Calculations on a defect pair of a vacant aluminum site and substitutional nitrogen on the oxygen site in theta-alumina (charge +1, spin 1/2, on the Al site with 4 O at a mean 1.77 Å and the O site with 3 Al at a mean 1.83 Å, about C1 symmetry, nucleus: Al with 6 O at 1.85 to 2.00 Å, part of the defect, 2.73 Å from the atom with the most spin) with HSE (remark: the isotropic part lacks core polarization) yield an isotropic ²⁷Al HFCC of -0.24 MHz and a ²⁷Al dipolar hyperfine coupling b (A∥ = a_iso + 2b) of 0.75 MHz.